First-principles data

At the r²SCAN level, ZnCd3SSeTe2 (space group Pm) (remark: doubtful: it includes the strain energy of another functional's geometry) shows a mixing energy relative to Cd4SSeTe2 and Zn4SSeTe2 in the Amm2 structure of 13.02 meV per atom.